Calculated properties

- hexagonal Pt3W [P63/mmc, no. 194]: r2SCAN D_calc 20.90 g/cm³, mean NN distance 2.699 Å, lattice parameter along the a axis 5.525 Å, unit cell dimension c 4.623 Å, mean bond length between the Pt site and its 12 nearest neighbours 2.790 Å
- orthorhombic RhW [Pmma, no. 51], (010) biaxial strain, ε = -1.2%: r2SCAN computed band gap 0.00 eV; vs measured: unstrained RhW (phase not stated): band gap 0 eV (a metal, no gap)
- monoclinic AsBrCdS2 [C2/m, no. 12]: r²SCAN+D4 harmonic average of the effective mass of holes over crystal directions 0.837 m_0
- AtCl3 [Cmc21], +5.4% shear strain between [100] and [001]: r²SCAN+D3(BJ) mean NN distance 2.535 Å, shortest At–neighbor distance in the first coordination shell 2.460 Å, longest At bond length in the first coordination shell 2.769 Å
- cubic GaMgRh2 [Fm-3m, no. 225]: HSE06 volume 13.8 Å3/atom
- orthorhombic Al2BGaP4 [Amm2, no. 38]: HSE06 computed smallest valence-to-conduction band gap at the same k-point 1.697 eV
- rhombohedral Cu3SiY2 [R-3m, no. 166]: PBEsol electrical resistivity at 300 K 44.9 μΩ cm
- trigonal Ge3Si2Sn [P3m1, no. 156]: PET-OMat-S (machine-learned potential) minimum optical phonon frequency ω_min at the Γ point (imaginary modes negative) 48.37 cm^-1
- hexagonal PbSSeZn [P-6m2, no. 187]: r²SCAN+rVV10 volume 22.2 Å3/atom
- YCuZn [Cmcm], on the lattice of YPdZn: WC computed band gap 0.00 eV
- tetragonal BaGa3Zn [I-4m2, no. 119]: r²SCAN-L enthalpy of formation -0.45 eV atom⁻¹
- orthorhombic BrCsI2K2 [Immm, no. 71]: HSE06 computed band gap 4.80 eV
- cubic F6InY [Fm-3m, no. 225]: SevenNet-0 (machine-learned potential) bulk modulus K 84 GPa
- monoclinic Cd2O3Zn [Cc, no. 9]: r²SCAN+D4 (remark: doubtful: it includes the strain energy of another functional's geometry) enthalpy of formation -1.34 eV atom⁻¹
- monoclinic BrHfISe2 [C2, no. 5]: HSE06+D3(BJ) harmonic average of the effective mass of holes over crystal directions 1.174 m_0, E_mix (ref. HfSe2I2 and HfSe2Br2, both C2/m) 11.62 meV per atom
- cubic CoGeMn2 [F-43m, no. 216], uniaxial strain ∥ [001]: -1.5%: CHGNet 0.3.0 (machine-learned potential) (remark: without LO-TO splitting) highest-frequency Γ mode without LO–TO splitting 148 cm^-1